tetragonal Ru4Nb5Hf3 (#139), uniaxially strained by +1% along [001]
functional: DFT (PBEsol)
N(E) within ~0.4 eV of EF: 0.817 states/eV per atom
strain energy per atom: 0.749 meV/atom
applied uniaxial stress (σ > 0 for tension): 1.368 GPa

orthorhombic ZrTi3 (#65)
functional: LDA (VWN)
N(E) within ~0.2 eV of EF: 1.787 states/eV per atom
average band velocity magnitude at EF: 3.236 10⁵ m/s

orthorhombic TiHfO4 (#26)
functional: HSE06 hybrid DFT
computed band-gap energy: 4.29 eV
expt.: TiHfO4 (orthorhombic, Pbcn): optical gap 3.42 eV (film, annealed, indirect allowed transition, XPS Hf:Ti 0.38:0.62, optical absorption)

trigonal AlInN2 (#156), -1% isotropic strain within the (11-20) plane
functional: GW (G0W0@r²SCAN)
computed band-gap energy: 2.23 eV
expt.: Al0.5In0.5N (alloy, wurtzite, P63mc): optical gap 2.56 eV (film, sputtered on sapphire, degenerate n-type 10^20-10^21 cm-3, Burstein-Moss shifted)

cubic AlIrOsHf (#216)
functional: PET-OMAD-S (machine-learned potential)
longitudinal acoustic velocity (polycrystalline average): 4.878 km/s
vt (polycrystal): 2.683 km/s
ΘD (elastic): 359.2 K

tetragonal La2OS2 (#129)
functional: HSE06+D3(BJ)
computed smallest direct gap: 0.808 eV

rhombohedral Ag2PdLa (#160), in the LaPdCu2 lattice
functional: HSE06 hybrid DFT
remark: without LO-TO splitting
highest phonon wavenumber at q = 0 (without LO–TO splitting): 231 1/cm

TiSTe (P3m1)
functional: r²SCAN+rVV10
minimum optical phonon frequency ω_min at the Γ point (imaginary modes negative): 20.56 1/cm